Calculated properties

Crystal, Case, Method, Remark, C_Q(¹⁷O) [MHz], Electric field gradient asymmetry parameter
a-InGaZnO₄ (cooling rate 3 K/ps), "O atom (bonded to 2 Ga and 1 Zn; 3.12 Å from the defect) at an O vacancy (charge 0; the missing O was bonded to 3 In and 1 Zn; nearest metals Zn at 1.7 Å, In at 1.8 Å, In at 2.6 Å, In at 3.1 Å and In at 3.3 Å)", r²SCAN, such values missed their lab check; a learned potential made the glass, 2.98, 0.49